Computed values

With r²SCAN+rVV10, we obtain for Ti2Ni2GeSi (space group Pmc21) a formation energy per atom of -0.81 eV atom⁻¹.
Calculations on NbSiSb (space group P4/nmm) with r²SCAN+SOC yield a formation energy per atom of -0.46 eV atom⁻¹.
Calculations on Sc2Ir (space group Fd-3m) with TM yield a formation energy per atom of -0.67 eV atom⁻¹.
With rVV10, we obtain for a free-standing 2D crystal of CrTe2I (space group C2/m) (layer count 1) a formation energy per atom of -0.18 eV atom⁻¹.
With DFT (r2SCAN), we obtain for Pt2CuIn (space group I4/mmm) a formation energy per atom of -0.44 eV atom⁻¹.
Calculations on Sn2TeSe6 (space group C2/m) with rVV10 yield a formation energy per atom of -0.19 eV atom⁻¹.
Calculations on a free-standing 2D crystal of Re2SSeTe2 (space group P-1) (layer count 1) with DFT-LDA (remark: doubtful: it includes the strain energy of another functional's geometry) yield a formation energy per atom of -0.31 eV atom⁻¹.
Calculations on Pd6Sb2P (space group P-62m) with SCAN+rVV10 (remark: doubtful: it includes the strain energy of another functional's geometry) yield a formation energy per atom of -0.44 eV atom⁻¹.
Calculations on mercury zinc telluride (HgZn4Te5) (space group Imm2) with DFT-LDA (remark: doubtful: it includes the strain energy of another functional's geometry) yield a formation energy per atom of -0.21 eV atom⁻¹.
Calculations on Mg4RhPd2Au intermetallic (space group R-3m) with PET-OMat-S (machine-learned potential) yield a formation energy per atom of -0.64 eV atom⁻¹.
Calculations on barium palladium telluride (BaPdTe) (space group I4_1md) with PET-OMat-S (machine-learned potential) yield a formation energy per atom of -1.19 eV atom⁻¹.
With DFT (r2SCAN), we obtain for In2Sb4O8BrCl (space group I4/mmm) a formation energy per atom of -1.52 eV atom⁻¹.
With r²SCAN+D3(BJ), we obtain for a free-standing 2D crystal of WNbS3Se (space group P2_1/m) (layer count 1) a formation energy per atom of -0.96 eV atom⁻¹.
Calculations on lithium scandium ruthenium oxide (LiScRu2O6) (space group Pmc2_1) with N12 (remark: doubtful: it includes the strain energy of another functional's geometry) yield a formation energy per atom of -1.68 eV atom⁻¹.
With DFT (r2SCAN), we obtain for Sr2TeH2 (space group I4/mmm) a formation energy per atom of -1.21 eV atom⁻¹.
With SCAN, we obtain for GaAl2N3 (space group P31m) (remark: doubtful: it includes the strain energy of another functional's geometry) a formation energy per atom of -1.35 eV atom⁻¹.
Calculations on InAlBaPo4 (space group I222) with DFT (PBEsol) yield a formation energy per atom of -0.58 eV atom⁻¹.
Calculations on HgCd3S2Te2 (space group P3m1) with BEEF-vdW (remark: doubtful: it includes the strain energy of another functional's geometry) yield a formation energy per atom of -0.38 eV atom⁻¹.
Calculations on tricopper silicide (space group P6_3/mmc) with PBEsol+D3(BJ)-ATM yield a formation energy per atom of -0.14 eV atom⁻¹. When Cu3Si (phase not stated) is measured, the formation enthalpy is -13.6 kJ/mol.
Calculations on Zr6RuTeSe (space group P-6) with DFT (r2SCAN) yield a formation energy per atom of -0.74 eV atom⁻¹.
With DFT (PBEsol), we obtain for BiCu6PS8 (space group F-43m) a formation energy per atom of -0.23 eV atom⁻¹.
With DFT-LDA, we obtain for rubidium manganese mercury chloride (Rb2MnHgCl6) (space group Fm-3m) (remark: not the ground state; doubtful: it includes the strain energy of another functional's geometry) a formation energy per atom of -1.52 eV atom⁻¹.
With hybrid DFT (HSE06), we obtain for Sc6TeSe (space group Amm2) a formation energy per atom of -0.79 eV atom⁻¹.
Calculations on Ag5Sn intermetallic (space group C2/m) with mBEEF (remark: doubtful: it includes the strain energy of another functional's geometry) yield a formation energy per atom of -0.02 eV atom⁻¹.